DFT results

- SiGe3N4O2 in P1: HSE03 (remark: doubtful: it includes the strain energy of another functional's geometry) mixing energy relative to Ge2N2O and Si2N2O in the Cmc21 structure 2.071 meV/atom